{"formula": "aluminium arsenide (AlAs)", "case": "substitutional antimony impurity at the arsenic site, dopant-favourable growth limit, (Δμ_Sb, Δμ_As) = (0, -0.71) eV with respect to the elements", "xc": "r2SCAN with HSE06 band edges", "remark": "not checked against measurements", "defect formation energy of the 0 charge state for EF at the valence band edge [eV]": 0.28, "formation energy (EF = Eg/2) [eV]": 0.28}
{"formula": "rhombohedral aluminium trifluoride", "case": "tantalum in an interstitial position, using elemental reference phases for the atomic chemical potentials", "xc": "HSE06", "remark": "a lower state may be missing; an unsure finite-size correction; a hybrid suits this metal reservoir poorly; not checked against measurements", "defect formation energy of the +5 charge state for EF at the valence band edge [eV]": -15.26}
{"formula": "B-ditantalum pentoxide", "case": "ruthenium in an interstitial position, using elemental reference phases for the atomic chemical potentials", "xc": "HSE06", "remark": "not converged with the cell's size; a lower state may be missing; an unsure finite-size correction; a hybrid suits this metal reservoir poorly; not checked against measurements", "defect formation energy of the +6 charge state for EF at the valence band edge [eV]": -10.61}
{"formula": "cadmium(II) telluride (CdTe)", "case": "substitutional iron impurity at the cadmium site, dopant-favourable growth limit, (Δμ_Fe, Δμ_Cd) = (0, -0.83) eV with respect to the elements", "xc": "r2SCAN+rVV10 with HSE06 band edges", "remark": "not checked against measurements", "defect formation energy of the +1 charge state for EF at the valence band edge [eV]": 0.04, "defect formation energy of the 0 charge state for EF at the valence band edge [eV]": 0.48, "defect formation energy of the -1 charge state for EF at the valence band edge [eV]": 2.11, "formation energy (EF = Eg/2) [eV]": 0.48}
{"formula": "β-Ga2O3", "sg": "C2/m", "case": "Zr on Ga's site, on the 4i site with 6 O neighbours at a mean 2.00 Å, in the growth that favours it most, with chemical potentials relative to the elements of -4.51 eV for Zr and -0.17 eV for Ga", "xc": "r2SCAN with HSE06 band edges + a hydrogenic model with r2SCAN's band mass", "remark": "not checked against measurements", "defect formation energy of the 0 charge state for EF at the valence band edge [eV]": 1.61}
{"formula": "3R-moly disulfide", "case": "zinc in an interstitial position, at the chemical-potential limit giving the lowest formation energy, Δμ(Zn) = -0.46 eV (elemental reference)", "xc": "r2SCAN+rVV10 with HSE06 band edges", "remark": "a lower state may be missing; not checked against measurements", "defect formation energy of the +2 charge state for EF at the valence band edge [eV]": 0.55, "defect formation energy of the +1 charge state for EF at the valence band edge [eV]": 1.25, "defect formation energy of the 0 charge state for EF at the valence band edge [eV]": 2.26, "formation energy (EF = Eg/2) [eV]": 1.96}
{"formula": "α-trisilicon tetranitride", "sg": "P31c", "case": "substitutional boron impurity at the nitrogen site, Wyckoff site 2a, coordination number 3 with Si ligands, mean distance 1.73 Å, optimal growth conditions for this dopant, elemental-referenced chemical potentials -0.52 eV (B) and -2.23 eV (N)", "xc": "r2SCAN with HSE06 band edges", "remark": "not checked against measurements", "defect formation energy of the +2 charge state for EF at the valence band edge [eV]": 1.51, "defect formation energy of the +1 charge state for EF at the valence band edge [eV]": 1.64, "defect formation energy of the 0 charge state for EF at the valence band edge [eV]": 2.39, "defect formation energy of the -1 charge state for EF at the valence band edge [eV]": 6.31, "defect formation energy of the -2 charge state for EF at the valence band edge [eV]": 11.35, "formation energy (EF = Eg/2) [eV]": 2.39}
{"formula": "zinc-blende boron nitride", "case": "substitutional germanium impurity at the boron site, dopant-favourable growth limit, (Δμ_Ge, Δμ_B) = (0, -1.6) eV with respect to the elements", "xc": "r2SCAN with HSE06 band edges", "remark": "not converged with the cell's size; not checked against measurements", "defect formation energy of the +1 charge state for EF at the valence band edge [eV]": 1.72, "defect formation energy of the -1 charge state for EF at the valence band edge [eV]": 13.91, "formation energy (EF = Eg/2) [eV]": 4.61}
{"formula": "wurtzite beryllium monoxide", "sg": "P6₃mc", "case": "substitutional antimony impurity at the beryllium site, dopant-favourable growth limit, (Δμ_Sb, Δμ_Be) = (0, -3.61) eV with respect to the elements", "xc": "r2SCAN with HSE06 band edges", "remark": "not converged with the cell's size; an unsure finite-size correction; not checked against measurements", "defect formation energy of the +3 charge state for EF at the valence band edge [eV]": -3.19, "defect formation energy of the +2 charge state for EF at the valence band edge [eV]": -0.36, "defect formation energy of the -3 charge state for EF at the valence band edge [eV]": 31.13, "defect formation energy of the -4 charge state for EF at the valence band edge [eV]": 40.11, "defect formation energy of the -5 charge state for EF at the valence band edge [eV]": 49.30}
{"formula": "macedonite (lead(II) titanate)", "case": "substitutional germanium impurity at the titanium site, dopant-favourable growth limit, (Δμ_Ge, Δμ_Ti) = (-0.16, -4.66) eV with respect to the elements", "xc": "r2SCAN with HSE06 band edges", "remark": "not checked against measurements", "defect formation energy of the 0 charge state for EF at the valence band edge [eV]": 0.52, "formation energy (EF = Eg/2) [eV]": 0.52}
{"formula": "ScAl₇N₈", "sg": "Cm", "case": "substitutional indium impurity at the aluminum site, chemically ordered alloy, host site 2a with 4-fold N coordination, d_avg = 1.91 Å, in the growth limit that most favors the defect, μ_In = 0 eV and μ_Al = -2.23 eV vs. the elements", "xc": "r2SCAN with HSE06 band edges", "remark": "the host itself is unstable; the chemical potentials are unsure; not checked against measurements", "defect formation energy of the 0 charge state for EF at the valence band edge [eV]": 1.10, "defect formation energy of the -1 charge state for EF at the valence band edge [eV]": 6.25, "defect formation energy of the -2 charge state for EF at the valence band edge [eV]": 11.51, "defect formation energy of the -3 charge state for EF at the valence band edge [eV]": 17.16, "formation energy (EF = Eg/2) [eV]": 1.10}
{"formula": "trigonal yttrium oxide fluoride", "case": "substitutional sulfur impurity at the oxygen site, dopant-favourable growth limit, (Δμ_S, Δμ_O) = (-4.06, -6.29) eV with respect to the elements", "xc": "r2SCAN with HSE06 band edges", "remark": "not checked against measurements", "defect formation energy of the +2 charge state for EF at the valence band edge [eV]": -1.24, "defect formation energy of the 0 charge state for EF at the valence band edge [eV]": 2.48, "defect formation energy of the -1 charge state for EF at the valence band edge [eV]": 8.47, "defect formation energy of the -2 charge state for EF at the valence band edge [eV]": 14.61, "defect formation energy of the -3 charge state for EF at the valence band edge [eV]": 21.02, "defect formation energy of the -4 charge state for EF at the valence band edge [eV]": 27.65}
{"formula": "orthorhombic tritantalum pentanitride", "case": "substitutional indium impurity at the tantalum site, 8f position, 6-fold N coordination at mean distance 2.09 Å, chemical potentials vs the elements: In 0 eV, Ta -1.68 eV", "xc": "r2SCAN with HSE06 band edges", "remark": "not checked against measurements", "defect formation energy of the -1 charge state for EF at the valence band edge [eV]": 6.00, "defect formation energy of the -2 charge state for EF at the valence band edge [eV]": 6.52, "formation energy (EF = Eg/2) [eV]": 4.25}
{"formula": "hafnium zirconate (HfZrO₄)", "sg": "P1̄", "case": "substitutional copper impurity at the hafnium site, ordered alloy, under the most favorable growth conditions for the defect, Δμ_Cu = -0.47 eV and Δμ_Hf = -9.21 eV relative to the elemental phases", "xc": "r2SCAN with HSE06 band edges", "remark": "not checked against measurements", "defect formation energy of the +3 charge state for EF at the valence band edge [eV]": 1.49, "defect formation energy of the +2 charge state for EF at the valence band edge [eV]": 2.00, "defect formation energy of the +1 charge state for EF at the valence band edge [eV]": 2.21, "defect formation energy of the 0 charge state for EF at the valence band edge [eV]": 3.71, "defect formation energy of the -1 charge state for EF at the valence band edge [eV]": 4.49, "defect formation energy of the -2 charge state for EF at the valence band edge [eV]": 6.41}
{"formula": "HfO2", "sg": "P42/nmc", "case": "interstitial Ti, in the growth that favours it most, with chemical potentials relative to the elements of -0.24 eV for Ti", "xc": "r2SCAN with HSE06 band edges", "remark": "a lower state may be missing; not checked against measurements", "defect formation energy of the +4 charge state for EF at the valence band edge [eV]": -12.64, "defect formation energy of the +3 charge state for EF at the valence band edge [eV]": -9.16, "defect formation energy of the +2 charge state for EF at the valence band edge [eV]": -5.46, "defect formation energy of the +1 charge state for EF at the valence band edge [eV]": -1.14, "defect formation energy of the 0 charge state for EF at the valence band edge [eV]": 3.43, "formation energy (EF = Eg/2) [eV]": 0.09}
{"formula": "zinc-blende GaAs", "sg": "F-43m", "case": "Rh on Ga's site, in the growth that favours it most, with chemical potentials relative to the elements of -0.93 eV for Rh and -0.52 eV for Ga", "xc": "r2SCAN with HSE06 band edges", "remark": "not checked against measurements", "defect formation energy of the +2 charge state for EF at the valence band edge [eV]": 1.86, "defect formation energy of the +1 charge state for EF at the valence band edge [eV]": 1.86, "defect formation energy of the 0 charge state for EF at the valence band edge [eV]": 2.32, "defect formation energy of the -1 charge state for EF at the valence band edge [eV]": 3.20, "defect formation energy of the -2 charge state for EF at the valence band edge [eV]": 4.54, "formation energy (EF = Eg/2) [eV]": 2.32}